DFT results

Hf2NbAl (Cmcm, no. 63)
functional: DFT-r2SCAN
Debye temperature from elastic constants: 277.0 K

SrCaY4O8 (F-43m, no. 216), ε_biax = -1.6% in the (001) plane
functional: DFT-PBEsol
effective mass of electrons: 0.48 mₑ

In2Ga3P5 (Cm, no. 8), +2.4% [010] uniaxial strain
functional: SevenNet-0+D3(BJ) (machine-learned potential)
volume: 22.3 Å³/atom

Ti4Se3Te5, ultrathin sheet, in the Zr4Se3Te5 lattice
functional: r²SCAN+rVV10
remark: doubtful
conduction band minimum below the vacuum level: 5.06 eV

Ba2SrS3 (P-3m1)
functional: PBEsol+D3(BJ)
ΔEf: -2.51 eV atom⁻¹

Mn3PbGe2 (P6/mmm, no. 191)
functional: DFT (LDA)
bulk modulus B: 150 GPa

La2Pd2Ag (Cmmm, no. 65), ε_biax = -1% in the (001) plane
functional: vdW-DF-cx
D(E) averaged from about 0.2 eV below to about 0.2 eV above EF: 0.699 states/eV per atom

MgCdZn4Te6 (P3m1)
functional: DFT-r2SCAN
volume: 30.3 Å³/atom

PtPd2Al (Fmmm, no. 69)
functional: DFT-HSE06
remark: doubtful: it includes the strain energy of another functional's geometry
ΔEf: -0.82 eV atom⁻¹

PdSnSe4 (C2/m, no. 12), C2/m starting geometry
functional: r²SCAN+rVV10
ΔEf: -0.39 eV atom⁻¹

TiS2 (Pa-3, no. 205)
functional: rev-vdW-DF2
shear sound speed (polycrystalline): 3.330 km s⁻¹
Debye temperature from elastic constants: 426.4 K
experimental value: TiS2 (P-3m1): Debye temperature 234 K (powder, calorimetric, from T^3 term, counting one atom per formula unit, low-temperature heat capacity)

trigonal Se
functional: DFT (LDA)
remark: doubtful: it relaxed to a cell whose proportions differ from the given one's by over 8%
GH: 26.31 GPa
VRH Young's modulus: 64.90 GPa
C11: 54.84 GPa
C12: 15.59 GPa
C13: 38.30 GPa
experimental value: shear modulus 9.2 GPa (hexagonal, 300 K, Voigt-Reuss-Hill average of measured single-crystal constants), Young's modulus 24 GPa, C11 18.7 GPa (hexagonal, single crystal, 300 K), C12 7.1 GPa (hexagonal, single crystal, 300 K), C13 26.2 GPa (hexagonal, single crystal, 300 K)